r2SCAN run on an O vacancy with added H and F near the interface of amorphous Al2O3 on bixbyite In2O3(001), 0.1 Å into the amorphous Al2O3 from interface 1 (remark: one site in one model; a nearby site is lower; a lower state of another sort isn't counted; a lower structure may be missing; not checked against measurements) finished: binding energy (positive if bound) relative to a free H atom and a free F atom (charge +2 before and after) = 8.32 eV, binding energy (positive if bound) relative to a free H atom and a free F atom (Fermi level at the VBM of bixbyite In2O3) = 8.32 eV, binding energy (positive if bound) relative to a free H atom and a free F atom (Fermi level at mid-gap of bixbyite In2O3) = 8.32 eV, binding energy (positive if bound) relative to a free H atom and a free F atom (Fermi level at the CBM of bixbyite In2O3) = 8.32 eV
r2SCAN+rVV10 on rescaled rev-vdW-DF2 geometries run on outward diffusion of O at the Al/Sc-terminated Al3Sc(111) surface, 1.1 O atoms/nm², from its most stable site 2.15 to 4.3 Å deep to that up to 2.15 Å deep (remark: not checked against measurements) finished: overall activation barrier Ea (not ZPE-corrected) = 0.15 eV
ωB97M-V//ωB97X-D3(BJ) run on gas-phase ion-pair formation e⁻ + NbEtF4 → NbF4⁻ + C2H5⁺ + e⁻ (remark: not checked against measurements) finished: reaction threshold energy from thermochemistry at 0 K = 8.50 eV
scalar-relativistic r2SCAN run on free pair of neutral boron and cobalt atoms, lowest electronic state found finished: energy spacing of the two most stable electronic configurations identified at an interatomic distance of 1.1 Å = 0.61 eV, energy spacing of the two most stable electronic configurations identified at an interatomic distance of 1.2 Å = 0.16 eV, energy spacing of the two most stable electronic configurations identified at an interatomic distance of 1.3 Å = 0.24 eV, energy spacing of the two most stable electronic configurations identified at an interatomic distance of 1.4 Å = 0.58 eV
HSE06 run on La3Ge3Cl2 (C2/m), r2SCAN structure, axes b < c < a (remark: without dispersion, so weakly bound layers or chains may lie too far apart) finished: resistivity-mean free path product ρλ in the constant-λ approximation (from the orientationally averaged conductivity) = 52.1 ×10⁻¹⁶ Ω m²
transition-state theory on rev-vdW-DF2//r2SCAN+rVV10 run on amorphous SiO2 with 4.1 OH per nm², reaction O-H* + Hf(MeCp)2Me2 → O-Hf(MeCp)2Me* + CH4 (Hf(MeCp)2Me2 = dimethylbis(methylcyclopentadienyl)hafnium) at a full inhibitor layer of bis(dimethylamino)dimethylsilane (bound by SiMe2(NMe2)2 + H* → SiC4H12N* + C2H7N; 2.1 per nm²), 1.45 nm² cell, gas at 10 Pa (remark: not checked against measurements; one patch of a glass that a learned potential made; the slab has a lower form; with estimated vibrations) finished: Arrhenius activation energy referenced to the adsorbed state at 250 °C = 1.69 eV, lg(k/s⁻¹) for the reaction starting from the adsorbed state, 250 °C = -4.9, log10(k_rev/s⁻¹) at 250 °C = -5.2, log10 of the reaction probability at 250 °C = -16.4
PBEsol + Boltzmann transport with a constant mean free path run on SnPtLu (P-62m), r2SCAN structure (remark: not checked against measurements) finished: transverse Lorentz-force magnetoresistance Δρ/ρ (mean over three axes, B × MFP = 100 T nm) = 0.41 %, transverse Lorentz-force magnetoresistance Δρ/ρ (mean over three axes, B × MFP = 1000 T nm) = 16 %, ordinary (orbital) longitudinal magnetoresistance averaged over three axes at a field–mean-free-path product of 100 T nm = 0.15 %, ordinary (orbital) longitudinal magnetoresistance averaged over three axes at a field–mean-free-path product of 1000 T nm = 4.9 %
r2SCAN+rVV10 run on Si(111), with one H on each top Si atom, etch step (*Si)SiI3 → *SiI + SiI2(g) (SiI2 leaving), 1.15 nm² cell (remark: so low a frequency is only rough) finished: lower bound on the imaginary frequency of the transition state = 93 1/cm